First-principles data

When the Rh(Me-amd)(CO)2/purge/NH3/purge/H2/purge sequence for thermal ALD of Rh on Rh(111) (doses: 10 Pa for 2 s then 100 Pa for 10 s then 100 Pa for 10 s, with 5 s purges, Me-amd: N,N'-dimethylacetamidinate) is calculated with a mean-field microkinetic model on r2SCAN+rVV10//rev-vdW-DF2 (worse than guessing on published processes) (remark: this model missed its lab check; the model has no sink for the precursor's carbon, so any that stays limits growth; the slab's lower magnetic state isn't used), the lower bound of the atomic layer deposition temperature window, scanned over 50–400 °C is 300 °C.

We ran a mean-field microkinetic model on rev-vdW-DF2 (worse than guessing on published processes) on thermal ALD of ruthenium films on Ru(0001) from the cyclohexadiene complex Ru(chd)(CO)3 with N2O as the second reactant (doses: 10 Pa for 2 s then 100 Pa for 10 s, with 5 s purges, chd: 1,3-cyclohexadiene) (remark: this model missed its lab check; the model has no sink for the precursor's carbon, so any that stays limits growth; rests on which adsorbates are assumed to crowd each other; the precursor may go on decomposing, so the real window may end far lower; by-products leave only because the model's crowding weakens their binding) and found that its lower bound of the atomic layer deposition temperature window, scanned over 50–400 °C is 75 °C.